Simulation summary

r2SCAN run on trigonal palladium nickel indium antimonide PdNi2InSb (P3m1), (11-20) slab, thickness t = 8.4 Å finished: surface formation energy = 1.10 J m⁻²
r2SCAN run on rhombohedral LaRh2CoGa4 intermetallic (R-3m), (11-20) slab, thickness t = 10.4 Å finished: surface formation energy = 1.41 J m⁻²
HSE06 run on Y3C (Immm), (010) surface, 7.4 Å film finished: calculated energy band gap = 0.00 eV
PET-MAD-S 1.6 (machine-learned potential) run on tetragonal calcium platinum gallium silicide CaPt2GaSi (P4/nmm) finished: mean atomic volume = 18.2 Å3/atom